KAg2BS3 (space group C2/c)
functional: r2SCAN+rVV10
ρ: 4.15 g/cm^3
energy relative to the most stable decomposition products: 73 meV per atom
cohesive energy: 3.81 eV atom⁻¹

CuPbSc (space group F-43m, No. 216)
functional: r2SCAN
ρ: 8.42 g/cm^3
energy relative to the most stable decomposition products: -74 meV per atom
cohesive energy: 4.00 eV atom⁻¹
density of states at the Fermi level: 0.15 per eV per atom